DFT results

With DFT-HSE06, we obtain for Ba3TiS5(100) surface (I4/mcm) (top layer Ba, then 2 S, from the bulk band edges) a conduction band minimum below the vacuum level of 2.54 eV. Calculations on InSiSe3(0001) surface (P-31m) (top layer 3 Se, then Si, from the bulk band edges) with r2SCAN+rVV10 yield an ionization energy of 6.08 eV. Calculations on Ca2NbMoO6(100) surface (C2/m) (top layer Ca2O2, then 2 O, from the bulk band edges) with DFT-HSE06 yield a conduction band minimum below the vacuum level of 0.96 eV. With r2SCAN+rVV10 with HSE06 band edges, we obtain for N on Se's site in Sr2GeSe4 (Ama2) (site 4b at 0.25 0.08 0.81) an unpaired electron count at charge +2 of 1, an unpaired electron count at charge +1 of 0.00, an unpaired electron count at charge 0 of 1 and an unpaired electron count at charge -1 of 0.00. With DFT-HSE06, we obtain for Zn migration by the interstitial mechanism in AlAs (zinc-blende, charge +2) a barrier to long-range migration in 3D of 0.60 eV. Calculations on CsSmS2(0001) surface (R-3m) (top layer half a plane of Cs, then S, from the bulk band edges) with r2SCAN+rVV10 (remark: 4f levels left out) yield an ionization energy of 2.11 eV. With RPA+ on HSE06's orbitals, we obtain for Zn_i diffusion in ordered Si0.5Ge0.5 (ordered zinc-blende, q = 0) (remark: HSE06's gap at that k-point is only 0.38 eV in one structure, and the RPA is unsure at small gaps; The program warned of gap_may_close) a barrier to long-range migration in 3D of 1.03 eV. With DD-RSH-CAM, we obtain for a Bi vacancy (V_Bi) in BiGaTe (Cm) (Wyckoff position 2a (0, 0, 0)) a (1+/0) thermodynamic transition level above the valence band edge of 0.23 eV, a donor ionization energy (1+/0) of 1.37 eV, an acceptor ionization energy (0/1-) of 1.01 eV and a (0/1-) thermodynamic transition level below the conduction band edge of 0.59 eV. With r2SCAN with HSE06 band edges, we obtain for Rh vacancy in ternary skutterudite Rh2Ge3Se3 (R-3) (site 18f at 0.0 0.5 0.25) a luminescence band width at room temperature for capture of an electron by the defect with charge -1 of 0.19 eV. With DFT-HSE06, we obtain for BaLa2Te4(001) surface (Cmcm) (top layer Te, then La, from the bulk band edges) a conduction band minimum below the vacuum level of 4.05 eV. With r2SCAN with HSE06 band edges, we obtain for a La atom occupying a Ba lattice site (La_Ba) in Ba3(BO3)P (P63/mmc) (2b site (0, 0, 0.25)) a donor ionization energy (1+/0) of 0.06 eV. Calculations on the (001) surface of MgHg2CdS4 (I-42m) (ending in half a plane of Hg over 2 S) with r2SCAN+rVV10 yield an average surface stress (fxx + fyy)/2 (positive in tension) of 0.1 N/m.